First-principles data

Crystal; Case; Theory; Remark; Result
amorphous ternary oxide containing gallium and zinc in a mole ratio of 5 to 1; O atom (bonded to 2 Ga and 1 Zn at 1.81 to 1.94 Å) (the lower in coupling of 2 such), defect-free, quenched sample 1; HSE06 on r²SCAN geometries; "such values missed their lab check; a learned potential made the glass"; ¹⁷O C_Q -4.98 MHz
amorphous In-Ga-Zn oxide (In:Ga:Zn = 2:1:1); O atom (bonded to 4 In at 2.07 to 2.63 Å), defect-free, quenched sample 5; DFT (r2SCAN); "such values missed their lab check; a learned potential made the glass"; "¹⁷O C_Q 2.55 MHz; EFG asymmetry parameter η 0.59"